Computed values

rhombohedral OsSBr$_{9}$ (space group R3, #146) was studied in r²SCAN+rVV10, where its net magnetization equals 0.00 Bohr magnetons per atom.
rhombohedral Mg$_{4}$BaGeAs$_{2}$ (space group R$\bar{3}$m, #166) was studied in r²SCAN+rVV10, where its E$_{f}$ equals -0.85 eV/atom.
Within r2SCAN, tetragonal LiSr$_{4}$CuO$_{10}$C$_{2}$ (space group I$\bar{4}$2m, #121) is found to have a cell volume per atom of 12.4 A^3/atom.
orthorhombic Fe$_{2}$BaO$_{4}$ (space group Ima2, #46) (transition: Néel) was studied in r²SCAN+U fit to orders, Monte Carlo, where its T_N from exchange constants fitted to spin-configuration energies equals 732 K. As measured, Fe2BaO4 (Cmc21) has a Néel temperature of 900 K.